Calculated properties

formula  space group  case  theory  remark  result
clean p(2×2)-reconstructed Si0.5Ge0.5(100) surface with asymmetric dimers  -  O atom (bonded to C, and to Si of the surface) of intact adsorbed CO2, adsorbed at a surface density of 0.82 × 10¹⁴ per cm²  PBEsol ΔSCF on r²SCAN+rVV10 geometries  not checked against measurements; one random arrangement of the alloy  chemical shift ΔE_b of the oxygen 1s binding energy relative to oxygen bonded to carbon in CO2 vapour -4.83 eV
wurtzite AlN  -  Sc-on-Al substitution neighboring a S-on-N substitution, q = 0, S = 1/2, approximate Cs symmetry  r²SCAN on HSE06 geometries  -  N↑ − N↓ summed over all Al atoms 0.24 electrons; N↑ − N↓ summed over all N atoms 0.17 electrons; N↑ − N↓ summed over all S atoms 0.08 electrons; N↑ − N↓ summed over all Sc atoms 0.51 electrons
SiO2 (amorphous, low density)  -  reaction Si-O + NH3 → Si-NH2 + H-O of one molecule with one Si-O bond, for one representative 1.61 Å Si–O bond, attacked Si coordinated by 4 O, leaving O by 2 Si, Si–O–Si angle 146°  rev-vdW-DF2 on r²SCAN+rVV10 geometries  not checked against measurements; the glass is a bond-switching model; the starting state may be no true minimum  initial-state energy (molecule next to the bond) referenced to the free gas and the bare glass -0.39 eV
aqueous-phase reaction of F⁻ with SiH(GeH3)(OH)-H (SiGe cluster model) that breaks the Si-H bond  -  3 additional explicit H₂O, etchant at 1 mol L⁻¹, alternative pathway (associative) rather than the lowest found  ωB97M-V/SMD//B3LYP-D4  this method missed its lab check; rough, as a constrained structure stands in for a saddle  ΔG‡(25 °C, largest rise from reactants or any earlier minimum) 89.7 kJ/mol
gaseous ZrCl3(dmae)  -  name: trichloro(2-dimethylaminoethoxo)zirconium  binary-encounter-Bethe (BEB) theory on Hartree-Fock orbitals with an ωB97M-V threshold  not checked against measurements  total electron-impact ionization cross section Q_ion(100 eV) 25.0 Å²; total electron-impact ionization cross section Q_ion(200 eV) 20.1 Å²; total electron-impact ionization cross section Q_ion(500 eV) 11.9 Å²; total electron-impact ionization cross section Q_ion(1000 eV) 7.20 Å²
AlSb  F-43m  Sb primary knock-on atom (PKA), PKA coordinated by 4 Al, 144-atom supercell, 0 K, recoil direction [0.32 -0.48 1], 26° from the direction to a bonded neighbor, impact parameter 1.2 Å with the Al atom 2.4 Å ahead, single trajectory, PKA energy 14.3 eV  r²SCAN molecular dynamics  -  E_pot(t = 76.36 fs) − E_pot(perfect crystal) 8.34 eV; E_pot(t = 117.1 fs) − E_pot(perfect crystal) 10.45 eV; E_pot(t = 170.67 fs) − E_pot(perfect crystal) 11.52 eV; E_pot(t = 258.32 fs) − E_pot(perfect crystal) 10.81 eV; E_pot(t = 384.94 fs) − E_pot(perfect crystal) 9.92 eV; E_pot(t = 576.07 fs) − E_pot(perfect crystal) 8.19 eV
fluorine incorporated in place of oxygen in the amorphous InGaZnO4 network  -  -  DFT (r2SCAN)  a learned potential made the glass; not checked against measurements; a lower hop is often missed; one hop doesn't show how mobile it is; the sites that gave a value needn't be typical  spread (standard deviation) across sites of the lowest one-hop diffusion barrier of F, charge +1 0.49 eV
non-crystalline SiOₓ of composition x = 1.75 (Si40O70 cell)  -  one He atom, at one cell's bottleneck, in a ring of 10 Si and 9 O atoms, centred 2.19 Å from the nearest atom of the undisturbed glass, closest contact He to O 2.36 Å  r²SCAN+rVV10  the glass is a bond-switching model  diffusion jump length λ 5.8 Å; maximum displacement of any glass atom between the initial and final states of the hop 0.0 Å; migration energy E_m for that individual jump from its shallower side, computed with coarser settings 0.29 eV; activation energy for that single hop out of the deeper well (coarser computational settings) 0.30 eV
one Zn adatom on free-standing monolayer h-BN with a tetravacancy (one N and its three neighbours removed) whose 6 rim atoms each hold one H  -  at the site where it adsorbs  r²SCAN+rVV10  -  shortest Zn-H distance 3.08 Å
hydroxylated α-Al2O3(0001) slab with 15.3 bridging OH per nm² of surface  -  ordered monolayer of the aminosilane C15H33NSi (O-H* + R-SiMe2(NMe2) → O-SiMe2R* + HNMe2, R = undec-10-enyl), molecules packed at 3.41 per nm², 2 to a cell  BEEF-vdW on rev-vdW-DF2 geometries  this kind of calculation missed its lab check; such changes were mostly too negative  work function shift ΔΦ on coating (vacuum-level step, excluding band bending) 0.79 eV
the reactant complex of the gas-phase reaction MoO2(acac)2 + SiH3NHSiH3 → MoO2(N(SiH3)2)(acac) + Hacac  -  singlet; second reactant: a molecular model of an imide bridge; surface modeled: silicon nitride; Hacac: acetylacetone (enol), acac: acetylacetonate  r²SCAN-D4//ωB97X-D3(BJ)  not checked against measurements  relative enthalpy at 298 K (vs. separated reactants) -35.1 kJ/mol
HCOO adsorbed on Ir(211) precovered with 1.6 acac per nm²  -  1.82 nm² cell, acac: acetylacetonate  RPBE//rev-vdW-DF2  the same calculation in rev-vdW-DF2 missed its lab check on clean surfaces; the layer rearranges into a lower form than its reference; the search may have missed a lower arrangement of the layer  reaction energy to form it from the gases H2O, CH4 and H2 1.28 eV
monoclinic O2Zr  -  Fe-on-Zr substitution, orientation-averaged, defect charge -1, spin moment 5 μ_B, concentration 1·10²⁰ cm⁻³, neglecting scattering by free electrons and holes  PBEsol (partly with r²SCAN force constants) + T-matrix and Boltzmann transport  the same calculation in r2SCAN missed its lab check on dopants that give free carriers; leaves out scattering by the defect's spin or reorientation; the host's anharmonic force constants fit less well than usual  lattice thermal conductivity κ_L at 300 K in the mass-only approximation for defect scattering 10.6 W m-1 K-1
Ga-Zn-O in the amorphous phase (Ga:Zn at. ratio 1:1)  -  Ga atom (bonded to 4 O; 3.16 Å from the defect) at an O vacancy holding one H (charge -1; as H on metal; the missing O was bonded to 2 Ga and 1 Zn; nearest metals Ga at 1.9 Å, Zn at 2.1 Å, Ga at 2.6 Å, Zn at 3.0 Å and Zn at 3.1 Å)  DFT (r2SCAN)  not checked against measurements; a learned potential made the glass; metals trap two of the electrons; without the cell's charged background, about 0.2 eV higher per unit of positive charge; with the core hole its sign may differ  initial-state contribution to the Ga 1s binding energy shift from the average over Ga atoms in the defect-free film -0.06 eV; initial-state Ga 1s core-level binding energy shift relative to the same atom in the defect-free structure -0.05 eV
thermal (non-plasma) ALD process for TiSi2 on Si-terminated C49-TiSi2(021), in the axis setting a < c < b, with sequential TiI4, Si2Cl6 and H2 exposures  -  doses: 10 Pa for 2 s then 100 Pa for 10 s then 100 Pa for 10 s, with 5 s purges  a mean-field microkinetic model on r²SCAN+rVV10//rev-vdW-DF2 (worse than guessing on published processes)  this model missed its lab check; no growth of TiSi2; that may be false, as this functional puts deposition too far uphill  net Si GPC at 100 °C 0.00 atoms/nm²; net Ti GPC at 100 °C 0.00 atoms/nm²; net Si GPC at 200 °C 0.00 atoms/nm²; net Ti GPC at 200 °C 0.00 atoms/nm²; net Si GPC at 400 °C -0.30 atoms/nm²; net Ti GPC at 400 °C -0.15 atoms/nm²
amorphous Ga-Zn oxide (Ga:Zn = 1:5)  -  O atom (bonded to 1 Ga and 2 Zn; to 1 Ga and 3 Zn without the defect; 2.64 Å from the defect) at an O vacancy holding one H (charge -1; as H on metal; the missing O was bonded to 4 Zn; nearest metals Zn at 1.6 Å, Zn at 1.8 Å, Zn at 2.1 Å, Zn at 2.3 Å and Zn at 3.1 Å)  DFT (r2SCAN)  not checked against measurements; a learned potential made the glass; it may ionize in a larger cell; metals trap two of the electrons, and in HSE06 such forms are almost never as stable as charge +1; without the cell's charged background, about 0.2 eV higher per unit of positive charge; with the core hole its sign may differ  initial-state contribution to the O 1s binding energy shift from the average over O atoms in the defect-free film -0.53 eV; initial-state O 1s core-level binding energy shift relative to the same atom in the defect-free structure -0.56 eV
c-Si  -  Sb on a lattice site neighboring As on a lattice site, spin magnetic moments of 1 and 0 μB in charge states +1 and 0, respectively  r²SCAN + one-dimensional multiphonon theory with HSE06 coupling  it has rearranged away from the named sites; the pair isn't bound at some charges; one vibration describes it poorly; from an extrapolated curve; near or past the s-wave limit, so it only shows fast capture; such values missed their lab check badly, and real capture can be far faster  electron capture cross-section σ_n at 300 K via direct multiphonon emission, defect charge q = +1 before capture 1.3e-12 cm²
HfCp(NMe2)3 adsorbed on bare θ-TaN(0001), ending in Ta  -  coverage 1.12 × 10¹⁴ cm⁻², molecular state  r²SCAN+rVV10  partly dissociated, with a bond stretched by over 18%; the surface is metastable, as it has a lower form  largest change in Hf–N bond distance upon adsorption 0.071 Å
interstitial O near the Al2O3/Al0.25Ga0.75N(0001) interface  -  5.9 Å into the Al0.25Ga0.75N from interface 1, the Ga face, (0001), of Al0.25Ga0.75N against Al2O3, bonded to 1 Al + 3 Ga at charge +2, bonded to 1 Al + 2 Ga at charge -2  hybrid DFT (HSE06)  one site in one model  net spin polarization N↑ − N↓ in charge state -1 1 Bohr magnetons; length of the shortest bond formed by the O atom, with Ga, charge state -1 1.798 Å; IAO-based partial atomic charge on O at total charge -1 -0.78 e; largest Hirshfeld atomic magnetic moment, on N, in charge state -1 0.60 Bohr magnetons
unmodified molybdenum (110)  -  ordered monolayer of the alcohol C8H18O (R-OH → RO* + ½ H2, R = octyl), molecules packed at 4.77 per nm², 1 to a cell  optB88-vdW on rev-vdW-DF2 geometries  not checked against measurements; noisy by about 0.05 eV  WF of the uncoated surface 4.84 eV
a single Hf adatom on bare NiSi(010), in the setting Pnma, whose b is the shortest axis  -  -  RPBE  the same calculation in r2SCAN+rVV10 missed its lab check on metal adatoms; a lower site may have been missed; the adatom is metastable, as it's lower once it enters or rearranges the surface; the thin slab distorts; the surface is metastable, as it has a lower form  adsorption energy relative to the free atom (negative = bound) -6.260 eV
RhSi  Pnma  Hf-on-Si substitution  DFT (r2SCAN)  not checked against measurements  heat of solution of hafnium (references: bulk Hf and bulk Si) 1.26 eV
rutile GeO2  -  Hg-on-Ge substitution, charge -1, spin 1/2, about D2h symmetry  r²SCAN on HSE06 geometries  -  N↑ − N↓ summed over all Ge atoms -0.01 electrons; N↑ − N↓ summed over all Hg atoms 0.30 electrons; N↑ − N↓ summed over all O atoms 0.71 electrons
Al2Au  Fm-3m  free-standing (111) slab, 3.12 nm thick,, [10-1] transport at 300 K, 27 atomic layers, two Al-terminated surfaces with an as-cut outer Al–Au interlayer distance of 0.87 Å  RPBE on rescaled r²SCAN geometries  not checked against measurements  G_ball/W 24.3 G₀/nm; conductance per unit cross-section in the ballistic limit 0.594 ×10¹⁵ S/m²; bulk-normalized ballistic conductance per area 0.851; conductivity relative to bulk at the same constant relaxation time 0.616
amorphous In-Ga-Zn oxide (In:Ga:Zn = 2:3:1)  -  O atom (bonded to 1 In and 2 Ga; 3.28 Å from the defect) at an O vacancy with one H 2.1 Å away (charge -1; as H on metal; the missing O was bonded to 1 In and 2 Ga; the metals nearest to the vacant site are Ga at 1.6 Å, Ga at 1.6 Å, In at 2.3 Å, Ga at 3.5 Å and Ga at 3.8 Å)  LAK on r²SCAN geometries  such values missed their lab check; a learned potential made the glass; metals trap two of the electrons, and in HSE06 such forms are almost never as stable as charge +1  ¹⁷O quadrupolar coupling constant C_Q 2.66 MHz
HF/H3O⁺-mediated aqueous Si-O bond scission in SiH(CH3)2-OSiH3, modelling a silylated oxide or a low-k film  -  3 additional explicit water molecules, 1 M preassociated etchant, direct pathway without adduct formation  ωB97M-V/SMD//B3LYP-D4  this method missed its lab check  contribution of the gas-phase electronic energy to Δ‡G at T = 25 °C 48.6 kJ/mol; implicit solvation contribution to the free energy barrier at 25 °C -33.8 kJ/mol; zero-point energy contribution to the Gibbs free energy of activation at 25 °C 5.4 kJ/mol; thermal contribution to the activation enthalpy (excluding zero-point energy) at 25 °C 2.0 kJ/mol; entropic contribution (−TΔS‡) to the Gibbs free energy of activation at 25 °C 48.5 kJ/mol
amorphous In-Ga oxide (In:Ga = 1:1)  -  Ga atom (bonded to 5 O; 3.04 Å from the defect) at interstitial H (charge +1; as a hydroxyl; nearest metals Ga at 2.4 Å, In at 2.6 Å, In at 2.6 Å, In at 2.7 Å and In at 2.9 Å)  DFT (r2SCAN)  such values missed their lab check; a learned potential made the glass  quadrupole interaction constant C_Q of the ⁷¹Ga nucleus -15.1 MHz; asymmetry parameter η of the electric field gradient tensor 0.53
anatase TiO2 with 2 Y for Ti and 1 O vacancy in 24 formula units  -  lowest arrangement found, stress-free, space group Pm, the ideal anatase cell's axes a ≤ b, single domain at 0 K and fixed strain  r²SCAN+rVV10 with PBEsol's Born charges and ε∞  this method missed its lab check; functionals disagree over twofold along one direction; the cell is polar, so this may be a frozen ferroelectric's response  ⟨ε_s⟩ 44.5; static relative permittivity along the a axis 52.2; static dielectric constant along b 55.6; static relative permittivity along the c axis 25.6
interstitial N at the coincidence interface of C54 TiSi2(001) with N-terminated wurtzite AlN(000-1)  -  one solute atom per 0.79 nm², matched at 4:9 surface cells, rotated by 0.1°, AlN strained by 2.5% and 1.9%, with a the shortest axis and c the longest  DFT (r2SCAN)  not checked against measurements; an idealized interface, with no sites tried inside the AlN; on the faces it's nearly two separate defects; the fracture surfaces are metastable; may depend strongly on the coverage; the conductor would break within itself first; includes a transfer of charge that parted faces wouldn't have  bulk-to-free-surface segregation energy of an interstitial solute, bulk TiSi2 to AlN fracture surface (negative ⇒ segregation favoured) -0.90 eV
one He atom on free-standing graphene with a 16-atom hole (four rings, fused as in pyrene) whose 10 rim atoms each carry one F  -  -  rev-vdW-DF2 on r²SCAN+rVV10 geometries  r2SCAN+rVV10 missed its lab check on the few such cases measured  adsorption energy E_ads in the physisorbed state (negative when bound) -0.030 eV
initially bare Ru(10-10), after adsorbing 1.1 S per nm²  -  removal of one surface atom as Ru(g), 0.92 nm² cell  r²SCAN+rVV10  not checked against measurements; an upper bound; its electronic state is in doubt; r2SCAN+rVV10's magnetism here may be an artefact  energy of removal at the most favourable site found, using surface ligands where any are needed 7.90 eV
hexagonal La2O3  P-3m1  Hf on La's site next to a vacancy of La, charge -3, spin 1/2, about C1 symmetry, nucleus: La with 7 O at 2.38 to 2.82 Å, with the most spin  hybrid DFT (HSE06)  not fully relaxed; probably depends on the cell's size; the isotropic part lacks core polarization  isotropic hyperfine constant a_iso of ¹³⁹La 9.92 MHz; axial component T of the ¹³⁹La A-tensor (A∥ = a_iso + 2T) 7.15 MHz